Calculated properties

| formula | case | functional | remark | atomic charge of the reacting Y atom at the transition state from Bader analysis [e] | atomic charge of the reacting F atom at the transition state from Bader analysis [e] | atomic charge of the reacting Al atom at the transition state from Bader analysis [e] | atomic charge of the reacting C atom at the transition state from Bader analysis [e] |
|---|---|---|---|---|---|---|---|
| fluorinated (111) surface of cubic bixbyite Y$_{2}$O$_{3}$, 3.1 F atoms/nm² | ligand transfer F* + Al(CH3)3 → CH3* + AlF(CH3)2, which hands CH3 to a top Y atom (originally bonded to 3 O and 3 F), periodic surface cell, 1.94 nm² in area | r2SCAN+rVV10 | the saddle may be that of another motion | 2.20 | -0.91 | 2.42 | -0.60 |